Simulation summary

C₁₃H₁₉NO₃ (space group P1̄, No. 2) / hybrid DFT (HSE06) / calculated least direct gap 4.20 eV / calculated band gap with spin-orbit coupling 4.14 eV
F6 Pu1 Rb1 Tl1 (space group P3̄1c, No. 163) / DFT (r2SCAN) / calculated least direct gap 1.44 eV / calculated band gap with spin-orbit coupling 1.23 eV
C11H18O3S2 (space group C2) / hybrid DFT (HSE06) / calculated least direct gap 4.20 eV / calculated band gap with spin-orbit coupling 4.20 eV
Li2CoCrS4 (space group C2/m) / hybrid DFT (HSE06) / calculated least direct gap 2.01 eV
Eu5Si3O12F (space group P-1) / hybrid DFT (HSE06) / calculated least direct gap 0.10 eV
Ga4 Mn1 Se8 Zn1 (space group P4̄, No. 81) / hybrid DFT (HSE06) / calculated least direct gap 2.62 eV
PbMgSn2Br8 (space group P2/m) / hybrid DFT (HSE06) / calculated least direct gap 3.20 eV / calculated band gap with spin-orbit coupling 2.70 eV / calculated least direct gap with spin-orbit coupling 2.72 eV
ordered MgTe₀.₈S₀.₂ (space group I4̄m2, No. 119) / hybrid DFT (HSE06) / calculated least direct gap 3.06 eV / calculated band gap with spin-orbit coupling 2.78 eV / calculated least direct gap with spin-orbit coupling 2.78 eV